- Mg segregant at the Ti-terminated Ru(0001)/TiN(111) coincidence interface, area per solute 1.01 nm², supercell with 16:13 surface cells, rotation angle 13.9°, in-plane strains in TiN of 0.3% and 0.3%: DFT-r2SCAN (remark: not checked against measurements; an idealized interface, with no sites tried inside the TiN; the conductor would break within itself first) free-surface segregation energy of a substitutional solute in ruthenium, segregated to the Ru fracture surface (negative if bound) -1.74 eV
- Pd at the coincidence interface of Ru(0001) with O-terminated α-quartz SiO2(0001), one solute atom per 0.82 nm², matched at 13:4 surface cells, rotated by 13.9°, SiO2 strained by -0.9% and -0.9%: DFT-r2SCAN (remark: not checked against measurements; an idealized interface, with no sites tried inside the SiO2; the fracture surfaces are metastable; the bare oxygen-rich face may have a lower form) free-surface segregation energy of a substitutional solute in ruthenium, segregated to the Ru fracture surface (negative if bound) -0.95 eV